First-principles data

GGA-PBE run on LiS2Y (R-3m) finished: theoretical VBM–CBM gap = 1.8 eV